ordered Mg0.5Hg0.5F3 [No. 148] was studied in DFT (r2SCAN), where its ab-plane effective electron mass equals 9.0 m_0 and its electron effective mass along [001] equals 8.5 m_0.
K2CaMgBi2 [P-4m2] was studied in r2SCAN+rVV10, where its ab-plane effective electron mass equals 0.13 m_0 and its electron effective mass along [001] equals 0.17 m_0.
Am2O5C [No. 63] was studied in DFT (r2SCAN), where its electron effective mass along [001] equals 2.9 m_0, its electron m* (∥ b) equals 7.0 m_0 and its conduction-band effective mass along a equals 11 m_0.
Na2PdS2 [Cmc21] was studied in DFT (r2SCAN), where its conduction-band effective mass along a equals 0.30 m_0, its electron effective mass along [001] equals 1.6 m_0 and its electron m* (∥ b) equals 6.6 m_0.
NpCaO2Br [No. 11] was studied in DFT (r2SCAN), where its me* (4° from c*) equals 0.39 m_0, its electron m* (∥ b) equals 0.41 m_0 and its me* at 4° from a equals 0.84 m_0.
CuCa2Rb3Cl9 [No. 12] was studied in r2SCAN+rVV10, where its electron effective mass along an axis tilted 26 degrees from [101] equals 5.7 m_0, its electron m* (∥ b) equals 6.0 m_0 and its electron effective mass along an axis tilted 6 degrees from [10−1] equals 13 m_0.
VHfCl6 [No. 163] was studied in r2SCAN+U+rVV10, where its ab-plane effective electron mass equals 4.3 m_0 and its electron effective mass along [001] equals 48 m_0.
C26H34Cl4NOPPd [No. 1] was studied in r2SCAN+rVV10, where its electron effective mass along [001] equals 14 m_0.
Gd2S3 [Pnma] was studied in DFT (r2SCAN), where its electron m* (∥ b) equals 0.40 m_0, its electron effective mass along [001] equals 0.44 m_0 and its conduction-band effective mass along a equals 0.48 m_0.
Within r2SCAN+U, LiNiCO7S [No. 4] is found to have a conduction-band effective mass along a of 23 m_0.
AcCuOS [P4/nmm] was studied in DFT (r2SCAN), where its ab-plane effective electron mass equals 0.37 m_0 and its electron effective mass along [001] equals 1.3 m_0.
Within r2SCAN+rVV10, CaAg2HgBr6 [R3] is found to have an ab-plane effective electron mass of 0.37 m_0 and an electron effective mass along [001] of 0.44 m_0.